Task: estimate the r2SCAN result for cubic Ba2 In1 O6 Re1 [Fm$\bar{3}$m, no. 225].
Answer: spin wave stiffness 421 meV Å² and exchange stiffness 2.4 pJ/m

Q: What does r2SCAN give for V3Cr2Ni [P4/mmm]?
A: The spin wave stiffness is 4800 meV Å² and the exchange stiffness is 23 pJ/m.

Task: estimate the r2SCAN+U result for rhombohedral B2 Eu3 Pt7 [R$\bar{3}$m, no. 166].
Answer: spin wave stiffness 30 meV Å² and exchange stiffness 1.2 pJ/m

Task: estimate the r2SCAN result for HfTaCo2 [Cmcm].
Answer: spin wave stiffness 542 meV Å² and exchange stiffness 10 pJ/m